Calculated properties

the gas-phase dissociation MoO2Cl(OMe) → MoO2Cl + OCH3 by CCSD(T)//ωB97X-D3(BJ) (remark: not checked against measurements; some of this molecule's thresholds have a large triples correction) => bond cleavage energy at 0 K 4.24 eV
bare Ru(0001), bis(2,4-dimethylpentadienyl)ruthenium adsorbed on a full inhibitor layer of aniline (bound by aniline → C6H6N* + ½ H2; 1.9 per nm²), less one molecule per cell,, 1.57 nm² cell, gas at 10 Pa by transition-state theory on optB88-vdW//r²SCAN+rVV10 (remark: not checked against measurements; with estimated vibrations) => log10 of the equilibrium fractional coverage by the intact molecule at 250 °C, ignoring reactions 0.0
amorphous InGaZnO4 (cooled at 270 K/ps), O atom (bonded to 1 In and 3 Zn; 2.70 Å from the defect) at an O vacancy holding one H (charge +1; as H on metal; the missing O was bonded to 2 In, 1 Ga and 1 Zn; nearest metals Ga at 1.8 Å, In at 2.2 Å, In at 2.3 Å, Zn at 2.4 Å and In at 3.6 Å) by r2SCAN (remark: such values missed their lab check; a learned potential made the glass) => ¹⁷O NMR quadrupolar coupling parameter C_Q 3.05 MHz, electric field gradient asymmetry parameter 0.37
GaP, P_Ga, lowest-energy structure taken separately for each charge by DD-r²SCAN (remark: not checked against measurements) => one third of the trace of the isotropic elastic dipole tensor, Tr(P)/3, in the +2 charge state with the Fermi energy at the valence-band edge (positive if the defect expands the lattice) -1.0 eV